Computed values

With LDA, we obtain for beta-PbO (Pbcm) (+1% biaxial strain in the (100) plane) a lowest zone-centre optic mode frequency (negative when imaginary) of 30.19 cm^-1. With GGA-PBEsol, we obtain for Ruddlesden-Popper Ba₂SnO₄ (I4/mmm) (strained +3% in shear between [001] and [100]) a lowest zone-centre optic mode frequency (negative when imaginary) of 86.56 cm^-1. Calculations on Ag1 Rb1 Te1 (P6₃/mmc) with SevenNet-l3i5 (machine-learned potential) yield a lowest zone-centre optic mode frequency (negative when imaginary) of 30.16 cm^-1. With r²SCAN, we obtain for Ge1 O4 Si1 (Cc) a lowest zone-centre optic mode frequency (negative when imaginary) of 30.03 cm^-1, a mean electronic dielectric constant ε_∞ of 2.347 and a long-wavelength index of refraction (isotropic average) of 1.532. Calculations on RbVI6 (C2/m) with GGA-PBEsol yield a lowest zone-centre optic mode frequency (negative when imaginary) of 26.83 cm^-1. Calculations on In4SbPBi2 (I-4) (+1% biaxial strain in the (001) plane) with MACE-MPA-0 (machine-learned potential) yield a lowest zone-centre optic mode frequency (negative when imaginary) of 35.30 cm^-1. Calculations on As4 Si3 (P6₃/m) with GGA-PBEsol yield a lowest zone-centre optic mode frequency (negative when imaginary) of -116.4 cm^-1. With PET-MAD-S 1.6 (machine-learned potential), we obtain for H1 N1 Sr2 (P3̄m1) (keeping the Ba₂NH lattice) a lowest zone-centre optic mode frequency (negative when imaginary) of 91.25 cm^-1. With MACE-MPA-0 (machine-learned potential), we obtain for HfTa3Nb2C6 (P3m1) a lowest zone-centre optic mode frequency (negative when imaginary) of 74.54 cm^-1. With HSE, we obtain for Pb5Se4Te (C2/m) a lowest zone-centre optic mode frequency (negative when imaginary) of 16.72 cm^-1. Calculations on Ag2 In1 (Cmcm) with HSE yield a lowest zone-centre optic mode frequency (negative when imaginary) of 60.09 cm^-1. Calculations on Ag2 S2 Sr1 (P3̄m1) with vdW-DF3-opt1 yield a lowest zone-centre optic mode frequency (negative when imaginary) of 68.55 cm^-1. Calculations on Cd1 Mg2 O4 Zn1 (R3̄m) (at p = 10 GPa) with GGA-PBEsol yield a lowest zone-centre optic mode frequency (negative when imaginary) of 100.4 cm^-1, an average κ_L at 300 K of 11.02 W/(m·K), a lattice thermal conductivity κ_⊥ (normal to c) at 300 K of 12.67 W/(m·K), a κ_ph ∥ c at 300 K of 7.735 W/(m·K) and an average lattice thermal conductivity of the isotopically pure crystal at 300 K of 11.42 W/(m·K). Calculations on Hg1 P2 (P6₃/mmc) with LDA (remark: doubtful: it relaxed to a cell whose proportions differ from the given one's by over 8%) yield a lowest zone-centre optic mode frequency (negative when imaginary) of 17.46 cm^-1. Calculations on Ge1 O8 Zr3 (I4̄2m) with r²SCAN yield a lowest zone-centre optic mode frequency (negative when imaginary) of 133.5 cm^-1, a mean electronic dielectric constant ε_∞ of 4.784, a long-wavelength index of refraction (isotropic average) of 2.187 and a birefringence n_∥ − n_⊥ relative to the optic axis of -0.086. With HSE06+D3, we obtain for C2N2 (Pbca) (at 4 GPa) a lowest zone-centre optic mode frequency (negative when imaginary) of 73.38 cm^-1. Calculations on Co1 Cu2 Se4 Si1 (I4̄2m) with MACE-MPA-0 (machine-learned potential) (remark: not the ground state) yield a lowest zone-centre optic mode frequency (negative when imaginary) of 69.08 cm^-1. With GGA-PBEsol, we obtain for N5 V1 W4 (P6̄m2) a lowest zone-centre optic mode frequency (negative when imaginary) of 65.73 cm^-1, a ρ_ph(300 K) in the ab plane of 32.64 uOhm cm, a ρ_ph(300 K) along c of 54.23 uOhm cm, an electron-phonon mass enhancement parameter λ of 1.264 and an electron MFP at 300 K of 2.411 nm. With GGA-PBEsol, we obtain for Co1 Sc4 (I4/m) (under biaxial strain of +0.5% in the (100) plane) a lowest zone-centre optic mode frequency (negative when imaginary) of 83.80 cm^-1. With r2SCAN+D3(BJ), we obtain for Si1 Te2 (Ibam) ((001)-plane biaxial strain: +1.5%, cell clamped out of plane) a lowest zone-centre optic mode frequency (negative when imaginary) of 40.01 cm^-1. Calculations on Ga1 In5 N6 (P31m) with GGA-PBEsol yield a lowest zone-centre optic mode frequency (negative when imaginary) of 89.25 cm^-1, an average κ_L at 300 K of 61.71 W/(m·K), a lattice thermal conductivity κ_⊥ (normal to c) at 300 K of 58.29 W/(m·K), a κ_ph ∥ c at 300 K of 68.55 W/(m·K) and an average lattice thermal conductivity of the isotopically pure crystal at 300 K of 62.52 W/(m·K). Calculations on C2 Zr3 (P3̄m1) with PET-MAD-S 1.6 (machine-learned potential) yield a lowest zone-centre optic mode frequency (negative when imaginary) of 117.7 cm^-1. Calculations on MAX-phase Mo₂GaC (-2% axial strain in the [11̄00] direction) with PET-OMat-S (machine-learned potential) yield a lowest zone-centre optic mode frequency (negative when imaginary) of 73.51 cm^-1. With SG4, we obtain for Al4 Ga1 N5 (Imm2) a lowest zone-centre optic mode frequency (negative when imaginary) of 152.4 cm^-1, a mean electronic dielectric constant ε_∞ of 4.898 and a long-wavelength index of refraction (isotropic average) of 2.213.